Simulation summary

RPBE//r2SCAN+rVV10 run on a-SiO₂ surface with OH coverage of 4.1 nm⁻², etch step (*O)3SiF + CF2(g) → (*O)2SiF-CF2-*O (CF2 inserting into the Si-O back bond), at a site with one Si that starts bonded to F at 1.56, O at 1.61, O at 1.62 and O at 1.63 Å, whose 1.61 Å bond breaks, 1.45 nm² cell (remark: r2SCAN+rVV10 missed its lab check on barriers; one patch of a glass that a learned potential made; one site of one small amorphous model; the surface is metastable, as it has a lower form) finished: activation barrier (from the adsorbed state) = 0.70 eV, transition-state energy (relative to the separated reactants) = 0.71 eV, reverse barrier = 0.88 eV
rev-vdW-DF2//r2SCAN+rVV10 run on Si(111) with one H on each top Si atom, etch step (*Si)SiBr3 + Br(g) → *Si• + SiBr4(g) (Br• breaking the last Si-Si back bond), in-plane supercell area: 1.15 nm2 (remark: r2SCAN+rVV10 missed its lab check on barriers; a barrierless path may exist; its electronic state is in doubt; semilocal DFT tends to lower or remove radicals' barriers) finished: activation barrier (from the adsorbed state) = 0.28 eV, reverse barrier (from the adsorbed products) = 1.09 eV, overall barrier (largest rise from any state to a later one, desorption included) = 0.39 eV